Calculated properties

Q: What does r2SCAN+rVV10 give for the reaction [C7H17NO2Si]H* + Hf(NMe2)4 → [C7H17NO2Si]Hf(NMe2)3* + HNMe2 (Hf(NMe2)4 = tetrakis(dimethylamido)hafnium) at a full inhibitor layer of (3-aminopropyl)triethoxysilane (bound by APTES + H* → SiC7H18NO2* + C2H6O; 1.7 per nm²) on a-HfO2 with an OH site density of 6.7 sites/nm² (A = 1.19 nm² per cell) (remark: one patch of a glass that a learned potential made)?
A: The Bader charge on the reacting H atom in the transition state is 0.47 e and the Bader charge on the reacting Hf atom in the transition state is 2.47 e.

Task: estimate the r2SCAN+rVV10 result for the reaction N-H* + Cu(dmap)2 → N-Cu(dmap)* + Hdmap (Cu(dmap)2 = bis(1-dimethylamino-2-propoxo)copper) on amorphous Si3N4 with 4.3 NH2 and 4.3 NH per nm² (2.33 nm² cell) (remark: one patch of a glass that a learned potential made; the slab has a lower form).
Answer: Bader charge on the reacting H atom in the transition state 0.58 e, Bader charge on the reacting Cu atom in the transition state 1.07 e and Bader charge on the reacting O atom in the transition state -1.18 e